First-principles data

We ran RPBE//rev-vdW-DF2 on hfac adsorbed on Al-terminated θ-CuAl2(001) precovered with 8.2 F per nm² (1.83 nm² cell, hfac: hexafluoroacetylacetonate) (remark: the same calculation in rev-vdW-DF2 missed its lab check on clean surfaces; the surface itself rearranges; the layer rearranges into a lower form than its reference; an adsorbed state may be short-lived; may include a further rebuilding of the surface) and found that its formation energy (against H2O(g), CH4(g), HF(g) and H2(g)) is 10.32 eV and its change in adsorption energy from the clean surface (positive if weaker) is 0.93 eV.
We ran PBEsol + non-self-consistent spin-orbit coupling on rescaled r2SCAN geometries on a free-standing 0.97 nm diameter [100] nanowire of PdSi [Pnma] (28 atoms per repeat, as Pd14Si14) (remark: partly reconstructed from the ideal cut) and found that its density of states at the Fermi level is 0.194 states/(eV atom).
We ran LAK on r2SCAN geometries on an In atom (bonded to 5 O; 3.54 Å from the defect) at an O vacancy (charge +2; the missing O was bonded to 3 In; nearest metals In at 2.2 Å, In at 2.5 Å, In at 3.1 Å, Ga at 3.5 Å and In at 3.5 Å) in amorphous In-Ga-Zn oxide (In:Ga:Zn = 3:1:1) (remark: such values missed their lab check, which had only other elements; a learned potential made the glass) and found that its quadrupole coupling C_Q of ¹¹⁵In is -182 MHz.
We ran ωB97X-D3(BJ) on the gas-phase protolysis Mo(CH2CHCH2)Cp(CO)2 + H2O2 → Mo(OOH)Cp(CO)2 + CH3CHCH2 and found that its reaction entropy at 298 K and 1 bar is 24.3 J/(mol K) and its zero-point contribution to the reaction enthalpy is -2.3 kJ/mol.